Calculations on a surface Cu atom (bonded to 9 Cu, and to O of the adsorbate; 0.1 Å above the adsorbate-free surface's top heavy atom) beside intact adsorbed EtOH on clean Cu(111) (surface concentration Γ = 1.14 nm⁻²) with r²SCAN ΔSCF on r²SCAN+rVV10 geometries yield a Cu 2p3/2 core-electron binding energy (CEBE) from E_F on a scale anchored to one measured line of 932.42 eV, a Cu 2p3/2 binding energy shift relative to the substrate peak of -0.38 eV, an initial-state contribution to the Cu 2p3/2 core-level shift relative to the substrate peak of -0.38 eV and a final-state (screening) contribution to the Cu 2p3/2 binding energy shift from the substrate line of 0.00 eV.
Calculations on the reactant complex of the gas-phase reaction Mo(CO)5 + HOSiH2OSiH2OH → MoH(OSiH2OSiH2OH)(CO)5 (singlet; second reactant: a molecular model of a pair of neighbouring silanols; surface modeled: silica) with ωB97X-D3(BJ) yield a S − S(separated reactants) at 298 K and 1 bar of -187.7 J/(mol K) and a q_Hirshfeld (first reactant fragment) of -0.13 e.
With r²SCAN+rVV10, we obtain for one adsorbed Mo atom on an Nb(100) substrate an adatom–Nb bond length (shortest) at the most stable site of 2.54 Å, a perpendicular height over the clean surface's highest atom, in the most favorable site of 1.49 Å, a Bader partial charge at the energetically preferred site of -0.74 e and an absolute Hirshfeld spin moment of the adatom at its most stable site of 0.00 μ_B.
Calculations on the isolated neutral Ar–Tc diatomic system (lowest potential curve found, separated-atom asymptote set to zero) with scalar-relativistic Hartree-Fock (remark: not checked against measurements) yield an interaction energy at a separation of 2 Å of 4.018 eV, an interaction energy at a separation of 2.2 Å of 2.325 eV, an interaction energy at a separation of 2.4 Å of 1.460 eV, an interaction energy at a separation of 2.6 Å of 0.972 eV, an interaction energy at a separation of 2.8 Å of 0.664 eV and an interaction energy at a separation of 3 Å of 0.454 eV.
Calculations on gaseous Zn(nPr) (name: propylzinc) with binary-encounter-Bethe (BEB) theory on Hartree-Fock orbitals with an ωB97M-V threshold (remark: not checked against measurements) yield a k_iz (Maxwellian, T_e = 2 eV) of 8.2e-16 m³/s, a k_iz (Maxwellian, T_e = 3 eV) of 4.3e-15 m³/s, a k_iz (Maxwellian, T_e = 5 eV) of 2e-14 m³/s and a k_iz (Maxwellian, T_e = 10 eV) of 8.9e-14 m³/s.
With HSE06 on r²SCAN+rVV10 geometries, we obtain for a parallel bilayer of GaSe-type AlTe on InSe in AbbA CaaC stacking (sites lettered from the bottom, anions in capitals, strained to a common lattice) (remark: not checked against measurements) an E_VBM − E_vac (top-side vacuum, k at 0.19 of Γ→K) of -5.677 eV, a contribution of layer 1 from the bottom to the valence band maximum of 23 %, a contribution of layer 2 from the bottom to the valence band maximum of 77 %, a conduction band minimum at Γ relative to the top vacuum level of -4.019 eV, a layer 1 character of the conduction-band minimum (bottom layer = 1) of 93 % and a layer 2 character of the conduction-band minimum (bottom layer = 1) of 7 %.
Calculations on CF₄ on fluorinated wurtzite ZnO(101̄0) with 11.9 F/nm² (coverage 0.75 × 10¹⁴ cm⁻², molecular state) with r²SCAN+rVV10 (remark: the surface is metastable, as it has a lower form) yield an adsorbate charge state from Bader charge analysis (net charge, electron gain negative) of -0.01 e and an E_vac(after adsorption) − E_vac(before adsorption) of -0.10 eV.
Calculations on the reaction [C6H6N]* + HfCl4 → Cl* + [C6H6N]HfCl3 at a full inhibitor layer of aniline (bound by aniline + OH* → C6H6N* + H2O; 3.9 per nm²), less one molecule per cell, on amorphous Ta₂O₅ with 4.7 OH/nm² (1.27 nm² supercell, gas pressure 10 Pa) with transition-state theory on rev-vdW-DF2//r²SCAN+rVV10 (remark: not checked against measurements; in the adsorbed product the ligand only bridges to the surface; no saddle was found; one patch of a glass that a learned potential made; the product can fall back, so it assumes a further step that takes 1 s; the products lie above the transition state; the slab has a lower form; with estimated vibrations) yield a log10 of the net rate per site in s⁻¹ at 150 °C, ignoring competing reactions of -2.3, a log10 of the net rate per site in s⁻¹ at 250 °C, ignoring competing reactions of -0.8 and a log10 of the net rate per site in s⁻¹ at 350 °C, ignoring competing reactions of 0.1.